Crystal  System  Method  Remark  ZPE-uncorrected reaction energy (electronic energies only) [eV]  Δ<sub>r</sub>G at 200 °C, p<sub>i</sub> = 1 bar for every gas [eV]  Δ<sub>r</sub>G at 300 °C, p<sub>i</sub> = 1 bar for every gas [eV]  Δ<sub>r</sub>G at 400 °C, p<sub>i</sub> = 1 bar for every gas [eV]
reaction Rh(acac)(CO)2(g) + 19/6 O3(g) → Rh(s) + 3 CO2(g) + 4 CO(g) + 7/2 H2O(g)  acac: acetylacetonate  RPBE//rev-vdW-DF2  this method missed its lab check, putting depositions too far uphill  -20.59  -25.11  -26.02  -26.92
the reaction Cu(P(CH3)3)Cp(g) + 1/2 H2(g) → Cu(s) + CpH(g) + P(CH3)3(g)  -  r²SCAN+rVV10//rev-vdW-DF2  this method missed its lab check, putting depositions too far uphill  -0.31  -0.62  -0.68  -0.74